We ran r²SCAN on Ca6 Hf1 S8 (Fm-3m, cubic) ([111] axis strained uniaxially by +1.5%) and found that its volume is 24.3 Å³/atom. When O7 Sc2 Sn2 (C2/m, monoclinic) is calculated with r²SCAN (remark: doubtful), the hole mass (harmonic mean over directions) is 2.383 m_e. We ran HSE06 on Cs2 F4 Ni1 (I4/mmm, tetragonal) and found that its calculated band gap is 6.04 eV. We ran r2SCAN+rVV10 on C4 P1 V4 W1 (R-3m, rhombohedral) and found that its density of states within about 0.2 eV of the Fermi level is 0.697 states/eV per atom. We ran HSE06 on marcasite FeS2 and found that its calculated band gap is 2.32 eV. When In1 Ni5 P1 (P4/mmm, tetragonal) is calculated with PBEsol+DMFT, the largest lasting moment of a d shell in the paramagnet is 0.038 μB, the largest instantaneous moment of a d shell is 0.985 μB and the mass enhancement of the quasiparticles is 1.361. We ran MACE-MPA-0 (machine-learned potential) on Au3SbO4 (P-43n) and found that its energy of formation is -0.29 eV/atom. When SnGeSi4N8 (Pm) (+1% uniaxial strain along [100]) is calculated with GGA-PBEsol, the energy relative to the unstrained cell is 0.637 meV/atom and the uniaxial stress, positive in tension is 1.888 GPa. We ran r²SCAN on Mo3 S7 Se1 V1 (P3m1, trigonal) and found that its density of states within about 0.4 eV of the Fermi level is 0.102 states/eV per atom, its spin polarisation near the Fermi level is -46.42 % and its largest spin moment on one atom is 0.950 μB. When Bi1 Li1 O6 Sc2 (R3, rhombohedral) ((0001)-plane biaxial strain: -1.5%) is calculated with AM05, the hole mass (harmonic mean over directions) is 1.865 m_e. We ran MACE-MPA-0 (machine-learned potential) on Ag2 Cu1 O4 Os1 (P2/m, monoclinic) (remark: doubtful: it relaxed to a cell whose proportions differ from the given one's by over 8%) and found that its lowest optical phonon at the zone centre (negative if imaginary) is 57.99 cm⁻¹. We ran MS2 on Pd5 Ti3 (P4/mmm, tetragonal) and found that its volume is 15.2 Å³/atom. We ran rev-vdW-DF2 on 1T-TiS2 (P-3m1, trigonal) (+4.5% shear, axes [1-100] and [11-20]) and found that its density of states within about 0.2 eV of the Fermi level is 0.183 states/eV per atom, its mean Fermi velocity is 3.030 10⁵ m/s, its energy relative to the unstrained cell is 6.676 meV/atom and its shear stress is 2.568 GPa. When CuCo2CrO4 (C2/m) is calculated with PET-OMat-S (machine-learned potential) (remark: without LO-TO splitting), the top optical phonon is 692 cm-1. We ran GGA-PBEsol on Ba1 F6 In1 V1 (P3m1, trigonal) (magnetic configuration: parallel) and found that its volume is 14.7 Å³/atom. We ran r²SCAN on C12H30I4N2 (C2/m, monoclinic) (under 1.5 GPa) and found that its mean electron mass is 2.04 m_e. We ran PET-OMAD-S+D3(BJ) (machine-learned potential) on Al7 As5 Sb2 (R3m, rhombohedral) and found that its elastic constant C44 is 28.70 GPa, its Poisson's ratio (Hill average) is 0.290, its Vickers hardness (empirical estimate) is 4.844 GPa, its longitudinal speed of sound in a polycrystal is 5.193 km/s, its transverse speed of sound in a polycrystal is 2.826 km/s and its elastic Debye temperature is 326.1 K. When Mn1 Sn2 Zr6 (P-62m, hexagonal) (under 6 GPa) is calculated with GGA-PBEsol, the volume is 19.8 Å³/atom. When Mg2WO5 (Cmcm) is calculated with WC, the calculated smallest direct gap is 2.799 eV. We ran r²SCAN on Fe3 Ni7 (C2/m, monoclinic) and found that its lattice constant a is 12.76 Å, its lattice constant b is 3.533 Å, its lattice constant c is 4.964 Å, its density is 8.781 g/cm³, its mean distance to the nearest neighbour is 2.463 Å and its β of the conventional cell is 102.1 °. We ran EAM (force field) on Co1 Ni9 Pt2 (P4/mmm, tetragonal) and found that its volume is 11.3 Å³/atom. We ran r²SCAN on Ca4 Pd3 Pt1 Zn2 (C2, monoclinic) and found that its elastic Debye temperature is 262.9 K. We ran GGA-PBEsol on Co3PtCu4 (P2/m) (-1.6% biaxial strain in the (001) plane) and found that its volume is 11.5 Å³/atom. When RhLiZnGa (Pm) (+2.25% uniaxial strain along [001]) is calculated with r²SCAN (remark: doubtful: the cell may not be fully relaxed), the longest distance from Rh to its first shell of neighbours is 3.273 Å.